TiCu2Al (space group Fm-3m), +2% biaxial strain in the (110) plane, other dimensions held
functional: HSE06
remark: without LO-TO splitting
highest zone-center phonon: 281 cm⁻¹

TiNH (space group F-43m)
functional: SCAN+rVV10
volume: 8 Å³ per atom

RuAl5 (space group I4/mcm, No. 140), at the lattice parameters of CoAl5
functional: r2SCAN
phonon-limited resistivity at 300 K: 37 μΩ cm

Co3Ge (space group I4/mmm)
functional: r2SCAN
remark: doubtful
lowest optical phonon at the zone centre (negative if imaginary): 167.2 cm⁻¹